First-principles data

The band of the Ge-H stretch of GeH bonded to Ge and two Si (one mode per cell) at the reacting site before the step GeH3* → GeH* + H2(g) (at two bonded surface atoms (Ge-GeH3 and Ge-H)) on otherwise H-covered Si(110) (1.3 nm² cell) was studied in r²SCAN+rVV10 (remark: not checked against measurements; this method's intensities are noisy on Si and Ge, and weak ones by twofold or more), where its IR band intensity per simulation cell (electric field along the surface normal) equals 10 km/mol.